crystal & symmetry & system & theory & remark & result & observed \\
\hline
rhombohedral InZnPdBa & No. 160 & - & HSEsol & - & theoretical band gap 0.00 eV & - \\
tetragonal Au$_{4}$Nb & No. 87 & - & LDA & - & volume 16.6 Å³ per atom & - \\
monoclinic Mg$_{2}$Ge$_{4}$TeS$_{2}$Se$_{3}$ & No. 8 & - & PBEsol & doubtful: the cell and its end members may not have kept one structure & energy of mixing from Mg2Ge4S3Se3 and Mg2Ge4Te3Se3 in the Cm structure 6.629 meV/atom & - \\
orthorhombic Cu$_{2}$LiKBr$_{4}$ & No. 23 & uniaxial strain ∥ [010]: +1%, transverse dimensions constant & HSE06 & - & lowest optical phonon at the zone centre (negative if imaginary) 31.77 cm⁻¹ & - \\
monoclinic Mg$_{2}$Ge$_{2}$P$_{3}$Bi & No. 5 & - & r2SCAN & doubtful & mean electronic relative permittivity 10.77; long-wavelength refractive index (mean over directions) 3.281 & - \\
monoclinic lanthanum orthoniobate & No. 13 & - & r2SCAN & - & density 5.935 g/cm³; mean distance to the nearest neighbour 1.994 Å; lattice constant a 5.299 Å; lattice constant b 5.712 Å; lattice constant c 5.497 Å; β of the conventional cell 95.76 ° & LaNbO4 (monoclinic, C2/c): density 5.906 g/cm³ (powder, X-ray density, XRD unit cell) \\
cubic V$_{4}$NbHf & No. 216 & - & PET-OMat-S (machine-learned potential) & without LO-TO splitting & highest zone-center phonon frequency 304 cm⁻¹ & - \\
cubic CuMoFr$_{2}$I$_{6}$ & No. 225 & P = 0.5 GPa & r2SCAN+rVV10 & not the ground state & largest spin moment on one atom 2.556 μB & - \\